| Crystal | Space group | Theory | Remark | Density of electronic states g(E) within roughly 0.2 eV on either side of the Fermi level [states/eV per atom] |
|---|---|---|---|---|
| TiPtNiZn | I-4m2 | DFT (r2SCAN) | doubtful: the average over energy may be far from the value at the Fermi level itself, and can even change the other way | 0.432 |